Crystal & Space group & Case & Theory & Remark & Result \\
\hline
C$_3$H$_8$NO$_2$⁺ dissolved in water & - & singlet, protonated at amine N and carboxyl O; ligand, in any protonation state: L-alaninate & B3LYP-D4/C-PCM with no outer waters & - & O–H bond length for the most positively charged H 0.977 Å; vibrational zero-point energy 320.0 kJ/mol \\
surface reaction HCOOH_ads → CHOH_ads + O_ads on Mo(110) with 10.7 × 10¹⁴ cm⁻² of preadsorbed O & - & cell cross-section 1.12 nm^2 & RPBE//rev-vdW-DF2 & the layer has a lower arrangement that the search missed; the barrier may be far too high, as the path may not begin at the reactant's lowest pose; counts from the reactant's rearranged layer; the top may be too high, as its layer is in a higher form than the reactant's; any barrier to entering the layer is left out & transition-state energy referenced to the vapour-phase reactant 1.26 eV \\
Ga(H$_2$NSO$_3$)(H$_2$O)$_5$²⁺ (aq) & - & octahedral, singlet, ligand bound by 1 sulfuryl O; ligand, in any protonation state: sulfamate & B3LYP-D4/C-PCM with 12 explicit outer waters & - & mean bond length from Ga to the ligand's sulfuryl O 2.015 Å; mean Ga–O(aqua) distance 1.995 Å; number of H-bonds donated by the solute to the outer waters 9; count of accepted hydrogen bonds from outer-sphere water 3 \\
gas-phase dissociative electron attachment e⁻ + ZnMe(NC4H8) → ZnMe⁻ + NC4H8 & - & ligand: pyrrolidino & r2SCAN-D4//ωB97X-D3(BJ) & not checked against measurements & thermodynamic threshold (T = 0 K) 1.97 eV \\
bare m-HfO$_2$(-111) surface & - & C atom (bonded to 3 H and N; one of 4 alike) of intact adsorbed SiMe2(NMe2)2, at a coverage of 0.76/nm² & PBEsol ΔSCF on r2SCAN+rVV10 geometries & not checked against measurements; at best metastable, as a reacted form is lower & C 1s photoemission peak shift on the binding-energy scale, taking C coordinated to 3 H and one N in vapor-phase SiMe2(NMe2)2 as zero 0.03 eV \\
a-Ga$_2$O$_3$ & - & O vacancy holding one H (charge 0; as H on metal; the missing O was bonded to 3 Ga; nearest metals Ga at 1.2 Å, Ga at 1.8 Å, Ga at 2.5 Å, Ga at 3.1 Å and Ga at 3.2 Å) & DFT (r2SCAN) & not checked against measurements; a learned potential made the glass; this form is never the stable one in HSE06 & In, Ga and H hyperfine-induced ESR width (SD of the full spectrum about its centre) 93.3 mT; rms EPR linewidth ΔB$_{rms}$ (whole pattern, In, Ga and H hyperfine structure, top-contributing nucleus left out) 16.3 mT; PR_spin (fraction of cell, ≈180 atoms) 0.034 \\
gas-phase reaction InMe3 + HF → InMe2F + CH4 & - & - & PBE0-D3(BJ) & not checked against measurements & reaction enthalpy change, ΔH$_{rxn}$ (298 K) -111.9 kJ/mol; reaction entropy at 298 K and 1 bar -2 J/(mol K) \\
NH(ads) on CoAl(110), mixed Al–Co termination & - & cell cross-section 0.91 nm^2 & rev-vdW-DF2 & not checked against measurements & mean energy of formation per adsorbate from NH$_3$(g) and H$_2$(g) at 1.1 per nm² -0.51 eV; mean energy of formation per adsorbate from NH$_3$(g) and H$_2$(g) at 4.4 per nm² -0.56 eV; mean energy of formation per adsorbate from NH$_3$(g) and H$_2$(g) at 6.6 per nm² -0.51 eV; mean energy of formation per adsorbate from NH$_3$(g) and H$_2$(g) at 8.8 per nm² -0.41 eV; mean energy of formation per adsorbate from NH$_3$(g) and H$_2$(g) at 14.3 per nm² 0.18 eV \\
InGaZnO$_4$ quenched into the amorphous state at 3 K ps⁻¹ & - & O atom (bonded to 1 Ga and 2 Zn; 2.87 Å from the defect) at interstitial H (charge -1; as a hydroxyl; nearest metals Ga at 2.4 Å, Zn at 2.5 Å, Zn at 2.9 Å, Zn at 2.9 Å and Ga at 3.1 Å) & DFT (r2SCAN) & such values missed their lab check; a learned potential made the glass; metals trap two of the electrons, and in HSE06 such forms are almost never as stable as charge +1 & ¹⁷O quadrupolar coupling constant C_Q 5.19 MHz; η (EFG) 0.28 \\
ZrO$_2$:Al (Pca2₁, 6.25% cation-site substitution, 1.56% of O sites vacant for charge balance) & - & ε$_{xx}$ = ε$_{yy}$ = 0% referred to the polar phase's (001) plane, this phase's own lowest-energy orientation, one SQS realization, Zr$_{30}$Al$_2$O$_{63}$ & DFT (PBEsol) & not checked against measurements & shortest pseudocubic lattice parameter 5.033 Å; b$_{pc}$ (a$_{pc}$ ≤ b$_{pc}$ ≤ c$_{pc}$) 5.058 Å; longest pseudocubic lattice parameter 5.241 Å \\
adsorbate layer of (CH$_3$)$_3$CN on Mo$_5$Si$_3$(110) with Si termination & - & cell cross-section 1.01 nm^2 & rev-vdW-DF2 & the surface itself rearranges; a forced packing, past saturation & work function at an adsorbate density of 5.0 nm⁻² 3.52 eV; q$_{Bader}$ per adsorbate (average, 5.0 nm⁻²) -1.30 e \\
C$_2$H$_4$ on the (111) surface of iridium precovered with 3.9 carbon atoms per nm² & - & cell cross-section 1.03 nm^2 & rev-vdW-DF2 & the search may have missed a lower arrangement of the layer & Bader charge on the adsorbate (net) -0.07 e; work function change upon adsorption, ΔΦ -0.36 eV; top harmonic vibrational frequency of the adsorbed species 3047 cm⁻¹ \\
BO adsorbate on PtSi(011) with Si termination, indexed with axes b < a < c & - & - & optB88-vdW//rev-vdW-DF2 & the same calculation in rev-vdW-DF2 missed its lab check & formation energy E$_f$ with respect to gaseous BH$_3$, H$_2$O and H$_2$ -1.73 eV \\
C dangling bond (backed by three C, a C on a Si site of the top layer) with added F near the interface of SiO2 on the polar faces of 4H-SiC (model 4) & - & in the 4H-SiC, 1.1 Å away from interface 1 with SiO$_2$, Si face (0001) & hybrid DFT (HSE06) & one site in one model & total spin magnetisation in charge state 0 0.00 μB; F–C bond length, the shortest bond of the F atom, in charge state 0 1.385 Å; IAO charge of the F atom, charge state 0 -0.31 e \\
isolated neutral Ca–Kr diatomic system & - & lowest-energy state found, with respect to the isolated atoms & scalar-relativistic CCSD(T) & not checked against measurements & interaction energy ΔE$_{int}$ at 0.4 Å 2558.0 eV; interaction energy ΔE$_{int}$ at 0.45 Å 1805.4 eV; interaction energy ΔE$_{int}$ at 0.5 Å 1308.6 eV; interaction energy ΔE$_{int}$ at 0.6 Å 750.6 eV; interaction energy ΔE$_{int}$ at 0.7 Å 471.7 eV; interaction energy ΔE$_{int}$ at 0.8 Å 311.4 eV \\
first intermediate on the reaction profile for Ga-P bond breaking in water with HF as the etchant (GaP represented by the Ga(OH)$_2$(H$_2$O)-PH$_2$ cluster) & - & 2 further explicit waters, etchant at 1 mol/L, a path on which the metal first binds the new group; at this point: with the bond whole and a new group other than water on the metal & B3LYP-D4/C-PCM & - & Ga–P distance to the leaving group 2.325 Å; new-bond length d(Ga–F) 1.858 Å; angle between the newly bound group and the leaving group at the reaction center 114 deg \\
Al(CH$_3$)$_2$Cl(a) → Al(CH$_3$)$_2$(a) + Cl(a) on IrAl(110)-Al/Ir & - & - & RPBE//rev-vdW-DF2 & - & barrier height from the adsorbed reactant to the transition state 0.47 eV; transition-state energy referenced to the vapour-phase reactant -0.40 eV \\
zircon-type hafnium silicate & - & interstitial W atom (W$_{\mathrm{i}}$), most stable configuration on the diffusion path & DFT (r2SCAN) & the supercell may bias an open shell's anisotropy; not checked against measurements & min eig(P$_{ij}$), elastic dipole tensor, q = +2, E$_F$ − E$_{VBM}$ = 0 (positive for expansion) 14.1 eV; second-largest principal value of the elastic dipole tensor P$_{ij}$ at q = +2 with the Fermi level at the valence band edge (positive sign for expansion) 14.8 eV; largest principal value of the elastic dipole tensor in charge state +2 with the Fermi level at the VBM (positive for lattice expansion) 27.9 eV \\
NH$_3$ + Si(OH)$_2$(OSiH$_3$)$_2$ → Si(OH)$_2$(NH$_2$)(OSiH$_3$) + SiH$_3$(OH) (in water) & - & 1 molar in pure water, molecules treated as undissociated, explicit solvent omitted & PBE0-D3(BJ)/SMD//B3LYP-D4 & checked against only a few measurements & ΔG at 25 °C 48.8 kJ/mol \\
gas-phase dissociative electron attachment e⁻ + BMe(OH)2 → B(OH)2⁻ + CH3 & - & - & B2GP-PLYP-D3(BJ)//ωB97X-D3(BJ) & not checked against measurements & thermodynamic threshold (T = 0 K) 4.00 eV \\
gas-phase ion-pair formation e⁻ + La(vinyl)Cl2 → LaCl2⁺ + C2H3⁻ + e⁻ & - & - & B2GP-PLYP-D3(BJ)//ωB97X-D3(BJ) & not checked against measurements & thermodynamic threshold (T = 0 K) 8.76 eV \\
bare (110) face of GaAs & - & surface As atom (bonded to Ga, and to 2 O of the adsorbate; 1.4 Å above the adsorbate-free surface's top heavy atom) beside reacted O3 (split into O2 (on As and Ga) and O (on Ga)), at a coverage of 0.74/nm² & HSE06 ΔSCF on r2SCAN+rVV10 geometries & its lab check passed, but had no case like this; its calibration, in a metal, may not carry over; other products may be lower; less sure, as electrons probably drifted into a level that the hole pulls down & As 3d5/2 binding energy (referenced to the vacuum level of the adsorbate-free surface, calibrated to one measured line) 47.84 eV \\
diamond cubic Si & Fd-3m & Se on Si's site next to a vacancy of Si, charge -1, spin 1/2, about Cs symmetry, nucleus: Si with 4 Si at 2.36 Å, 4.05 Å from the atom with the most spin, mean of 2 alike & PBEsol on HSE06 geometries & not a gapped ground state in this method; sensitive to the k-mesh; rough, as it's sensitive to the k-mesh; the isotropic part lacks core polarization & ²⁹Si isotropic hyperfine coupling constant -9.88 MHz; ²⁹Si anisotropic HFCC A$_{aniso}$ (A∥ = A$_{iso}$ + 2A_aniso) -1.39 MHz \\
gas-phase NbCl$_2$ fragmenting into NbCl and atomic chlorine & - & - & B2GP-PLYP-D3(BJ)//ωB97X-D3(BJ) & not checked against measurements & bond dissociation energy at 0 K 5.11 eV \\